First-principles data

RPA@r2SCAN predicts that MgTaRh2 in Fm-3m (remark: doubtful: it includes the strain energy of another functional's geometry) has a heat of formation of -0.54 eV/atom.
GGA-PBEsol gives Cd3Sn2S3Se2 in R3m a heat of formation of -0.40 eV/atom.
OFR2 gives CrBaLi2O4 in I-42m a heat of formation of -2.27 eV/atom.
r²SCAN predicts that Zn5CoZr in P4/mmm has a heat of formation of -0.12 eV/atom.
GGA-PBEsol predicts that Ag4SnSb in P4mm has a heat of formation of 0.00 eV/atom.
vdW-DF predicts that NbHfBa2Se6 in P4/mmm (remark: doubtful: it includes the strain energy of another functional's geometry) has a heat of formation of -1.49 eV/atom.
GGA-PBEsol gives Al3Mn3SiGe2 in Aem2 a heat of formation of -0.32 eV/atom.
LAK predicts that PbPdS in Pca21 (remark: doubtful: it includes the strain energy of another functional's geometry) has a heat of formation of -0.34 eV/atom.
r²SCAN gives CdIr3V2 in P4/mmm a heat of formation of -0.40 eV/atom.
OFR2 gives Os4O5 in Cmcm (remark: doubtful: it includes the strain energy of another functional's geometry) a heat of formation of -0.18 eV/atom.
MACE-MPA-0 (machine-learned potential) predicts that YZrNO2 in I212121 has a heat of formation of -2.80 eV/atom.
HSE predicts that PtNi3Ba2P8 in P-4m2 (remark: doubtful: it includes the strain energy of another functional's geometry) has a heat of formation of -0.74 eV/atom.